First-principles data

P6/mmm NbAu2(10-11) on Fm-3m Al(110) was studied in r2SCAN+rVV10, where its work of separation equals 2.94 J/m², its shortest distance across equals 2.41 Å and its contact potential equals 0.604 eV.
Within r2SCAN+rVV10, F-43m BeS(110) on R-3m RbHoO2(10-14), fit 3 is found to have a work of separation of 1.01 J/m², a shortest distance across of 1.48 Å and an interface dipole of 2.63 eV.
Within r2SCAN+rVV10, a film of BaSi2O5(100) on InSbS3(001) is found to have a work of separation of 0.216 J/m², a shortest distance across of 3.21 Å and an interface dipole of -0.545 eV.
a film of Ti5Si3(10-10) on Nb3Sn(110), lattice match 2 was studied in r2SCAN+rVV10, where its work of separation equals 5.22 J/m², its shortest distance across equals 2.52 Å and its contact potential equals 0.261 eV.